CsKNa2Te2 in P4mm by PET-OMat-S (machine-learned potential) → shear modulus (Hill average) 7.27 GPa, Young's modulus (Hill average) 18.78 GPa, elastic constant C11 28.21 GPa, elastic constant C12 6.07 GPa, elastic constant C13 11.59 GPa, elastic constant C33 20.92 GPa
Ni2Nb in Immm, +2.4% biaxial strain in the (001) plane by DFT-HSE06 → computed band gap 0.0 eV
IrErSi3 in I4mm by DFT-r2SCAN → density of states within about 0.2 eV of the Fermi level 1.099 states/eV per atom, spin polarisation near the Fermi level -78.65 %, largest spin moment on one atom 2.619 μB
Mg3PCl3 in Pm-3m by DFT-r2SCAN → formation energy -1.6 eV per atom
Pd4Nb in I4/m, -1% biaxial strain in the (001) plane by AM05 → density of states within about 0.2 eV of the Fermi level 0.786 states/eV per atom, energy relative to the unstrained cell 2.178 meV/atom, mean in-plane stress, positive in tension -2.334 GPa
MgSc2Zr in P4/mmm by MACE-MPA-0 (machine-learned potential) (remark: without LO-TO splitting) → highest zone-center phonon 202 cm⁻¹
CuZnSr4O6 in C2/m by DFT-r2SCAN → formation energy -2.4 eV per atom
Al4Ir5Ge in P4/mmm, -2% uniaxial strain along [110] by DFT-PBEsol → density of states within about 0.2 eV of the Fermi level 0.298 states/eV per atom, uniaxial stress, positive in tension -3.447 GPa
ZnCd3TeS3 in Pmm2 by DFT-HSE06 → mean distance from Te to its 4 nearest neighbours 2.710 Å
InPSTe3 in P1 by DFT-PBEsol → volume 31 Å³ per atom
V6CN5 in Amm2 by N12 → density of states within about 0.4 eV of the Fermi level 0.212 states/eV per atom
AlGa2P2As in P3m1 by DSH → computed band gap 2.2 eV